[HSE06] luzonite Ga0.75Al0.25As in P-43m, #215, Sc_{Ga} center, ordered phase of the alloy: distance from the Sc atom to its nearest neighbour, As (charge 0) = 2.60 Å, displacement of the Sc atom from the lattice site (charge 0) = 0.02 Å
[r2SCAN molecular dynamics] Ru(0001) with 15.9 nm⁻² of O added to the clean surface, one impact of a neutral 25 eV Ar atom, θi = 0°, b = 0.79 Å from O at +1.2 Å and 0.77 Å from Ru at 0 Å relative to the top, T_slab = 0 K (remark: one trajectory, not a mean): greatest depth of the Ar (below the host's highest atom, negative above it) = -1.67 Å, closest approach of the projectile to any O atom = 1.59 Å, closest approach of the projectile to any Ru atom = 1.85 Å, greatest recoil energy of any of the slab's Ru atoms = 3.46 eV, greatest recoil energy of any of the slab's O atoms = 4.01 eV
[binary-encounter-Bethe (BEB) theory on G0W0 levels//ωB97X-D3(BJ)] gaseous La(iPr-fmd)2, name: bis(N,N'-diisopropylformamidinato)lanthanum (remark: not checked against measurements): electron-impact ionization rate coefficient (Maxwellian electrons, kT = 2 eV) = 8.4e-15 m³/s, electron-impact ionization rate coefficient (Maxwellian electrons, kT = 3 eV) = 2.9e-14 m³/s, electron-impact ionization rate coefficient (Maxwellian electrons, kT = 5 eV) = 1.1e-13 m³/s, electron-impact ionization rate coefficient (Maxwellian electrons, kT = 10 eV) = 4.5e-13 m³/s
[PBEsol] (101)-oriented alpha-cristobalite SiO2 with 4.9 Q3 Si-OH surface sites per nm², band of the scissor of CH2 bonded to C and Ru (mixed with the C-C stretch of CH2 bonded to C and Ru; antisymmetric deformation of CH3 bonded to C; 2 modes per cell) at the reacting site after the step O-H* + Ru(EtCp)(dmpd) → O-Ru(dmpd)* + EtCpH (dmpd = 2,4-dimethylpentadienyl), 1.6 nm² supercell (remark: not checked against measurements; the product may have lower forms): infrared intensity (per cell, field normal to the surface) = 0.2 km/mol
[ωB97X-D3(BJ)] the gas-phase protolysis TiF2I2 + HF → TiF3I + HI: Ti-F distance (new bond in the first product) = 1.74 Å, Ti-F Mayer bond order (new bond in the first product) = 1.01, Hirshfeld charge on the Ti in the first product = 0.66 e, H-I distance (new bond in the second product) = 1.61 Å, H-I Mayer bond order (new bond in the second product) = 0.99
[rev-vdW-DF2] the reaction Ti(CH3)Cl3* + H* → TiCl3* + CH4* on Al-terminated Al3Ti(110) precovered with 17.1 H per nm², 1.4 nm² cell (remark: this method missed its lab check on clean surfaces' barriers; the layer rearranges into a higher form than its reference, and a lower one may exist; the search may have missed a lower arrangement of the layer; it binds differently on the clean surface): energy of the transition state less that on the clean surface, both relative to the gas = 0.88 eV
[optB86b-vdW] stack of 6 WSe2 monolayers in AbA/BcB/AbA/BcB/CaC/AbA order from the bottom, stacking listed bottom to top, anions in uppercase (remark: not checked against measurements; sensitive to the choice of valence shells): interlayer binding energy (per interface) = 24.85 meV/Å²
[rev-vdW-DF2] loss of one H atom from adsorbed CH3CH(CH2)NCHCNC(CH3)CH3 to the Co/Si-terminated CoSi2(110) surface, leaving CH3CH(CH)NCHCNC(CH3)CH3* and H* (remark: this method missed its lab check): activation barrier from the adsorbed reactant = 0.52 eV
[r2SCAN+rVV10] the 180° domain wall on (110) in polar orthorhombic (Pca21) Hf0.75Zr0.25O2, with the tetragonal pattern reversed and the polar layers in register, cations ordered with one Zr in each 12-atom cell (remark: not checked against measurements): theoretical band gap (of a single domain, on the supercell's k-mesh) = 4.71 eV, theoretical band gap (with the walls, on the supercell's k-mesh) = 4.73 eV, valence band edge relative to a single domain's = -0.02 eV, conduction band edge relative to a single domain's = 0.00 eV
[HSE06//r2SCAN+rVV10] TiO2-terminated (001) face of tetragonal SrTiO3, bare to begin with, after each of 2.5 O per nm² is replaced by 2 Br, removal of one surface atom as TiBr4(g), surface unit cell of 1.21 nm² (remark: not checked against measurements; a rebuilt layer, which a real surface needn't reach; an upper bound): removal energy (at the easiest site found, with any ligands taken from the surface) = 3.93 eV
[RPBE on r2SCAN geometries] TaSi2 in P6222, #180, Os_{Si} center (remark: not checked against measurements): solution energy (against bulk Os and bulk Si) = 1.79 eV
[PBEsol + non-self-consistent spin-orbit coupling on rescaled r2SCAN geometries] Ru2Al3 in I4/mmm, free-standing 0.44 nm diameter [110] nanowire, 5 atoms per repeat, as Al3Ru2 (remark: functionals differ widely on its moments; its moments gain little, and may vanish with more k-points): density of states at the Fermi level = 0.954 states/(eV atom)